Computed values

Within r2SCAN meta-GGA, interstitial H next to Ti replacing Si in β-trisilicon tetranitride (charge -1, Cs symmetry, local vibrational mode: the 6th highest of 8, mostly of atoms other than the defect's H, in a phonon gap) (remark: its lab check passed, but had no case like this) is found to have a Δω_harm (¹⁴N → ¹⁵N at an N site 2.12 Å from the defect H) of -11.5 cm⁻¹.
Within r2SCAN meta-GGA, interstitial P in bixbyite diindium trioxide in Ia-3, No. 206 is found to have a QTAIM charge of the P atom with the defect in the +5 charge state of 3.86 e and a QTAIM charge of the P atom with the defect in the +3 charge state of 2.38 e.